TaNbMo2Co8 [P3m1], -1% axial strain in the [1-100] direction; DFT (PBEsol); mean transverse strain 0.281 %